First-principles data

According to r²SCAN+U, NiRhF4 in P-1, no. 2 has a G-modulus of 40.7 GPa, a modulus of elasticity in tension of 108 GPa, a Poisson's coefficient ν of 0.33, a ρ_calc of 5.66 g/cm3, a bulk modulus of 101 GPa and a universal anisotropy index (5G_V/GR + KV/KR − 6) of 1.5. According to r2SCAN meta-GGA, Ca16Mg12Ga in Cm, no. 8 has a mean Bader charge on calcium atoms of 1.11 e, a mean Bader charge on magnesium atoms of -1.26 e and a mean Bader charge on gallium atoms of -2.65 e.